Computed values

[optB88-vdW] YNbCS in R3m: D(E) averaged from about 0.2 eV below to about 0.2 eV above EF = 0.277 states/eV per atom, average band velocity magnitude at EF = 3.108 10⁵ m/s
[PBE] fluorite-type platinum dialuminide: D(E) averaged from about 0.2 eV below to about 0.2 eV above EF = 0.398 states/eV per atom, average band velocity magnitude at EF = 9.972 10⁵ m/s
[PBE] SnNbBa2O6 in P4/mmm, #123, +1.6% equibiaxial strain in (110) (remark: doubtful): D(E) averaged from about 0.2 eV below to about 0.2 eV above EF = 0.112 states/eV per atom
[PBE+D3(BJ)] TaReS2Te2 in P-6m2: D(E) averaged from about 0.2 eV below to about 0.2 eV above EF = 0.603 states/eV per atom
[PBEsol] beta-ZnNi in Pm-3m, #221, -1.2% [001] uniaxial strain: D(E) averaged from about 0.2 eV below to about 0.2 eV above EF = 0.568 states/eV per atom, average band velocity magnitude at EF = 4.883 10⁵ m/s, uniaxial stress σ (positive in tension) = 0.148 GPa
[r2SCAN] VCuRbN2 in P-4m2, #115: D(E) averaged from about 0.2 eV below to about 0.2 eV above EF = 0.263 states/eV per atom, spin polarization near the Fermi level = 97.16 %, largest atomic spin magnetic moment = 1.096 Bohr magnetons
[PBE] NiPd3Co2Fe2 in P2/m, #10, -1.6% equibiaxial strain in (001): D(E) averaged from about 0.2 eV below to about 0.2 eV above EF = 0.878 states/eV per atom, spin polarization near the Fermi level = -68.98 %, largest atomic spin magnetic moment = 2.919 Bohr magnetons, energy relative to the unstrained structure = 8.314 meV/atom, half-trace of the in-plane stress tensor (compression negative) = -6.537 GPa
[PBE] CdHf in P4/nmm, #129: D(E) averaged from about 0.2 eV below to about 0.2 eV above EF = 0.565 states/eV per atom, average band velocity magnitude at EF = 4.521 10⁵ m/s, ħω_p (directional average) = 4.535 eV, free-carrier plasma energy in the ab plane = 4.768 eV, Drude plasma energy ħω_p along the c axis = 4.032 eV, bulk resistivity × MFP, directional mean = 15.52 10⁻¹⁶ Ω m²
[PBE] Pt3Hg3Mg2 in Pm: D(E) averaged from about 0.2 eV below to about 0.2 eV above EF = 0.425 states/eV per atom
[PBEsol] tantalum carbide (TaC) in P-6m2, #187, using the TaN cell parameters: D(E) averaged from about 0.2 eV below to about 0.2 eV above EF = 0.715 states/eV per atom, average band velocity magnitude at EF = 4.189 10⁵ m/s
[PBEsol] NiCo2Fe in P4/mmm, #123, using the FePt2Ni cell parameters: D(E) averaged from about 0.2 eV below to about 0.2 eV above EF = 1.168 states/eV per atom, average band velocity magnitude at EF = 2.864 10⁵ m/s, spin polarization near the Fermi level = -72.26 %, largest atomic spin magnetic moment = 2.867 Bohr magnetons
[vdW-DF-C09] bismuth manganite (BiMnO3) in R3c, #161, using the BiNiO3 cell parameters: D(E) averaged from about 0.2 eV below to about 0.2 eV above EF = 0.356 states/eV per atom, spin polarization near the Fermi level = -15.17 %, largest atomic spin magnetic moment = 3.327 Bohr magnetons; vs measured: unstrained BiMnO3 (monoclinic perovskite, C2): ordered moment 3.2 μB (for Mn, 20 K, neutron powder diffraction)
[PBEsol] Na2Zn in I4/mcm (remark: doubtful: it relaxed to a cell whose proportions differ from the given one's by over 8%): D(E) averaged from about 0.2 eV below to about 0.2 eV above EF = 0.367 states/eV per atom
[r2SCAN] cobalt monophosphide (CoP) in Pnma, #62: D(E) averaged from about 0.2 eV below to about 0.2 eV above EF = 0.502 states/eV per atom
[PBE] Zr3Hf2N5 in I4/mmm, #139, using the Hf2Ti3N5 cell parameters (remark: doubtful): D(E) averaged from about 0.2 eV below to about 0.2 eV above EF = 0.279 states/eV per atom
[PBEsol] Sr2HfMnO6 in P4/mmm, +2.4% biaxial strain in the (001) plane (remark: not the ground state; doubtful): D(E) averaged from about 0.2 eV below to about 0.2 eV above EF = 0.208 states/eV per atom, spin polarization near the Fermi level = 92.55 %, energy relative to the unstrained structure = 15.61 meV/atom